Computed values

gaseous Ru(allyl)(cod)⁺, singlet, cation of: (allyl)(1,5-cyclooctadiene)ruthenium
functional: PBE0-D3(BJ)//ωB97X-D3(BJ)
ΔE<sub>elec</sub>(triplet − singlet): 0.25 eV

gaseous Al(OEt)3, name: triethoxoaluminium
functional: B2GP-PLYP-D3(BJ)//ωB97X-D3(BJ)
remark: not checked against measurements
ionisation energy (vertical): 10.00 eV
adiabatic ionisation potential (AIP): 9.42 eV
electron affinity E(optimized neutral) − E(optimized anion): 0.08 eV
anion vertical electron detachment energy (VEDE): 1.25 eV

tetragonal P42/nmc phase of HfO<sub>2</sub> with La (12.5% of cation sites) and Ge (6.25% of cation sites), charge-balanced by vacancies on 3.12% of the O sublattice, stress-free, one quasi-random Hf26La4Ge2O62 cell
functional: r2SCAN
remark: the same calculation in r2SCAN+rVV10 missed its lab check; the polar phase is strongly distorted; the tetragonal cell is distorted, and is tetragonal only on average
energy difference from the polar Pca2_1 phase, E − E(Pca2_1): -38.5 meV per formula unit

the reaction AlCl2* → AlCl* + Cl* on Co(0001)
functional: harmonic transition-state theory on RPBE//rev-vdW-DF2
log₁₀ of the forward rate constant k<sub>f</sub> (s⁻¹) at 200 °C: 11.4
log₁₀ of the forward rate constant k<sub>f</sub> (s⁻¹) at 300 °C: 11.6
log₁₀ of the forward rate constant k<sub>f</sub> (s⁻¹) at 400 °C: 11.7
log10 of the reverse rate constant in s⁻¹ at 300 °C, per site at unit coverages: 10.2

bare W(110) versus amorphous Si3N4 with 4.3 NH2 and 4.3 NH per nm², initial uptake of HfCl4 after the inhibitor benzotriazole (100 Pa; a full layer wherever it stays), precursor at 10 Pa
functional: transition-state theory on rev-vdW-DF2//r2SCAN+rVV10 (no better than guessing on published processes)
remark: this method missed its lab check on sticking probabilities; first steps on ideal surfaces, not a film's selectivity; one patch of a glass that a learned potential made; the slab has a lower form; this approach missed its lab check on selectivity; uptake on Si3N4 is rough; uptake on W(110) may be too high
log10 of the ratio of the uptake rate on W(110) to that on Si<sub>3</sub>N<sub>4</sub> at 150 °C: 23.4

gaseous Pt(cod), name: (1,5-cyclooctadiene)platinum
functional: binary-encounter-Bethe (BEB) theory on Hartree-Fock orbitals with an ωB97M-V threshold
remark: not checked against measurements; Hartree-Fock's electronic state may differ from DFT's
total cross section for ionization by electron impact at 8 eV: 0.118 Å²
total cross section for ionization by electron impact at 10 eV: 0.805 Å²
total cross section for ionization by electron impact at 12 eV: 2.42 Å²
total cross section for ionization by electron impact at 15 eV: 5.45 Å²
total cross section for ionization by electron impact at 20 eV: 11.1 Å²
total cross section for ionization by electron impact at 30 eV: 19.2 Å²

unsupported 8-cation-layer (101) slab cleaved from ferroelectric o-ZrO<sub>2</sub> (Pca21), polar axis c, with 1 NH3 taken up on each face per 37 Å² cell
functional: one-shot HSE06 on r2SCAN+rVV10 orbitals and geometries
remark: not checked against measurements; it may have no barrier to the lower form; sensitive to the arrangement of H; only metastable; the k-mesh can miss a band edge
IP of the P+ surface: 5.09 eV
ionisation energy at the polarisation's negative face: 6.36 eV
electron affinity E<sub>vac</sub> − E<sub>C</sub> on the side with positive bound polarization charge: 1.21 eV
electron affinity (EA) on the face with negative polarisation charge: 2.49 eV
calculated band-gap energy (counting any surface states): 3.87 eV

monoclinic (P21/c) ZrO2 with Y on 6.25% of the cation sites and compensating vacancies on 1.56% of the O sites, clamped to the polar phase's (001) plane at +2% biaxial strain, in its own lowest orientation, one quasi-random Zr30Y2O63 cell
functional: r2SCAN+rVV10
average transverse effective charge Z*<sub>T</sub> of Y: 3.93 e
average transverse effective charge Z*<sub>T</sub> of Zr: 5.26 e
average transverse effective charge Z*<sub>T</sub> of O: -2.63 e

Mo(OH)Cl<sub>3</sub>* → MoCl<sub>3</sub>* + OH* on Mo(110)
functional: optB88-vdW//rev-vdW-DF2
remark: this method puts whole depositions too far uphill
ΔE<sub>r</sub> (each adsorbed species calculated separately): 0.41 eV

Mo2N (I41/amd), free-standing 0.46 nm diameter [100] nanowire, 6 atoms per repeat, as Mo4N2
functional: PBEsol on rescaled r2SCAN geometries
remark: this method missed its lab check on elements' work functions; run without spin, though it may be magnetic
Φ: 3.60 eV

an isolated pair of neutral P and Sr atoms, lowest electronic state found, spin-unrestricted
functional: scalar-relativistic r2SCAN
mean-square total spin ⟨S²⟩ at a distance of 1.1 Å: 0.75
mean-square total spin ⟨S²⟩ at a distance of 1.2 Å: 0.75
mean-square total spin ⟨S²⟩ at a distance of 1.3 Å: 0.75
mean-square total spin ⟨S²⟩ at a distance of 1.4 Å: 0.75
mean-square total spin ⟨S²⟩ at a distance of 1.5 Å: 0.75
mean-square total spin ⟨S²⟩ at a distance of 1.6 Å: 0.75

α-quartz silica, C–Mg defect pair (C<sub>O</sub>–Mg<sub>Si</sub>), charge -1, spin 1/2, about C1 symmetry, nucleus: C with 1 O at 1.40 Å, 1 Si at 1.79 Å and 1 Mg at 2.06 Å, part of the defect and with the most spin
functional: DD-PBE0 on HSE06 geometries
isotropic HFCC for ¹³C: 98.8 MHz
¹³C anisotropic hyperfine parameter b (A∥ = a + 2b): 69.4 MHz
atomic spin population (Voronoi partitioning): 0.772 electrons